{"compound": "unimolecular decomposition of SbOF(g) to SbF(g) and O(g)", "method": "CCSD(T)//ωB97X-D3(BJ)", "remark": "not checked against measurements", "dissociation energy at 0 K [eV]": 4.78}
{"compound": "gas-phase dissociation FeCpH(CO)2 → FeCp(CO)2 + H", "method": "PBE0-D3(BJ)//ωB97X-D3(BJ)", "remark": "not checked against measurements", "dissociation energy at 0 K [eV]": 2.47}